DFT results

We ran DFT-PBEsol on Bi substituting for Mo in TaWMo2Se8 in P-6m2 (1 in 6) (remark: doubtful: it includes the strain energy of another functional's geometry) and found that its ΔE$_{sub}$ is 4.45 eV.
We ran hybrid DFT (HSE06) on a substitutional Fe impurity at the Mn site (Fe$_\text{Mn}$) (site 1 of 3) in MnGa in R-3m (substituted fraction x = 1/13) (remark: doubtful: it includes the strain energy of another functional's geometry) and found that its ΔE$_{sub}$ is -1.52 eV.
We ran SCAN on a substitutional Be impurity at the Si site (Be$_\text{Si}$) in FeSi$_{2}$ in P4/mmm (substituted fraction x = 1/16) (remark: doubtful: it includes the strain energy of another functional's geometry) and found that its ΔE$_{sub}$ is -0.16 eV.
When Ca substituting for Na (site 2 of 3) in Na2PdO3 in C2/m (1 in 12) is calculated with r2SCAN+SOC (remark: doubtful: a missing or small moment may come from starting with too little spin, or none), the ΔE$_{sub}$ is -2.54 eV.
We ran PBEsol+D3 on Au substituting for Mg in MgLaNO in Pmc21 (1 in 8) (remark: doubtful: it includes the strain energy of another functional's geometry) and found that its ΔE$_{sub}$ is 3.22 eV.
We ran r2SCAN+SOC on a substitutional Sr impurity at the Rb site (Sr$_\text{Rb}$) in Rb$_{2}$AcOsO$_{6}$ in Fm-3m (substituted fraction x = 1/8) and found that its ΔE$_{sub}$ is -2.40 eV.
When a substitutional S impurity at the Te site (S$_\text{Te}$) in ScPd$_{5}$Te in P4/mmm (substituted fraction x = 1/4) is calculated with DFT (r2SCAN), the ΔE$_{sub}$ is 0.27 eV.
When a substitutional Sr impurity at the Ba site (Sr$_\text{Ba}$) in tetragonal BaTiO$_{3}$ in P4mm (substituted fraction x = 1/8) is calculated with rev-vdW-DF2 (remark: doubtful: it includes the strain energy of another functional's geometry), the ΔE$_{sub}$ is -0.17 eV.
When a substitutional As impurity at the S site (As$_\text{S}$) (site 2 of 3) in wurtzite-stannite Cu$_{2}$CdGeS$_{4}$ (substituted fraction x = 1/16) is calculated with DFT (r2SCAN), the ΔE$_{sub}$ is 1.57 eV.
We ran r2SCAN+rVV10 on a substitutional Bi impurity at the Se site (Bi$_\text{Se}$) (next to 1 Ta and 2 W) in Ta$_{2}$NbWSe$_{8}$ in Pmm2 (substituted fraction x = 1/16) and found that its ΔE$_{sub}$ is 2.21 eV.
We ran DFT-PBEsol on a substitutional Te impurity at the P site (Te$_\text{P}$) (site 2 of 3) in SrP$_{2}$ in P2$_{1}$/c (substituted fraction x = 1/24) and found that its ΔE$_{sub}$ is 0.69 eV.
When a substitutional Na impurity at the Cd site (Na$_\text{Cd}$) (site 3 of 3) in CuCd$_{6}$InO$_{8}$ in P-42m (substituted fraction x = 1/12) is calculated with N12 (remark: doubtful: it includes the strain energy of another functional's geometry), the ΔE$_{sub}$ is -0.48 eV.
When a substitutional Li impurity at the Ga site (Li$_\text{Ga}$) in LaRu$_{2}$Ga$_{2}$B in P4/mmm (substituted fraction x = 1/8) is calculated with hybrid DFT (HSE06), the ΔE$_{sub}$ is 1.58 eV.
We ran hybrid DFT (HSE06) on a substitutional Zr impurity at the Hf site (Zr$_\text{Hf}$) in HfTiInAl in P4mm (substituted fraction x = 1/8) and found that its ΔE$_{sub}$ is -0.29 eV.
When a substitutional Se impurity at the F site (Se$_\text{F}$) (2-fold site) in a sheet of PtOF$_{2}$ (substituted fraction x = 1/16) is calculated with r2SCAN+D3(BJ)-ATM, the ΔE$_{sub}$ is 2.02 eV.
We ran SCAN+rVV10 on a substitutional Zn impurity at the Mg site (Zn$_\text{Mg}$) in Mg$_{2}$TaPt$_{3}$ in P4/mmm (substituted fraction x = 1/8) (remark: doubtful: it includes the strain energy of another functional's geometry) and found that its ΔE$_{sub}$ is 0.65 eV.